DFT results

formula; space group; case; method; remark; net magnetic moment μ [μB per atom]
Fe4PdNi5(110) slab; Pmmm, #47; 4.1 Å thick film; PBEsol; -; 1.56
Hf2NbMn3; P4/mmm, #123; -; LDA; -; 0.19
MgCo5Ga4; P4/mmm; (110) surface, 4.1 Å film; r²SCAN; doubtful; 0.72
GdB2; P6/mmm; -; PBEsol+SOC; -; 2.38
Cu2NiO3; Pmmn, #59; -; r²SCAN; not the ground state; 0.41
MnBeSe2; P-4m2, #115; -; HSE06; -; 1.25
PrSn3; -; (111) film, about 8 Å thick; PBEsol; -; 0.59
Cu2InFeSe4(100) slab; I-42m, #121; 14.1 Å thick film; r²SCAN; -; 0.52
double perovskite Sr2CuOsO6(100) slab; -; 5.3 Å thick film; PBEsol; -; 0.10
LuFeNO(110) slab; P4/mmm, #123; 9.2 Å thick film; r²SCAN; -; 1.00
Sc2Mn3Cd4; Fmmm; -; HISS; -; 1.35
MnCu3Te4; P-43m, #215; -; PBEsol+SOC; -; 0.28
GdPdIn(10-10) slab; P-62m, #189; 19.7 Å thick film; r²SCAN; -; 2.50
KSmS2(11-20) slab; R-3m, #166; 4.1 Å thick film; PBEsol+SOC; -; 1.24
Co2Pt2Rh3; Cm, #8; -; BEEF-vdW; -; 0.65
elpasolite Rb2NaCuF6; -; -; DD-RSH-CAM; -; 0.20
UPdGa; P-62m, #189; -; HSE06; -; 0.78
Fe2Pd8Al; C2/m; -; LDA; -; 0.71
MnPdAl2(110) slab; P4/mmm, #123; 8.0 Å thick film; r²SCAN; -; 0.75
Pt2NiZn(100) slab; I4/mmm, #139; 5.8 Å thick film; PBEsol; -; 0.18
FeRh2Co; I-4m2, #119; -; PBEsol; -; 1.01
NbFe2In; Fm-3m; (110) surface, 4.3 Å film; HISS; -; 1.28
Ga2MnWO8(100) slab; Cmmm, #65; 9.5 Å thick film; EV93; -; 0.28
FeRh2In(110) slab; Fm-3m, #225; 8.7 Å thick film; r²SCAN; -; 1.11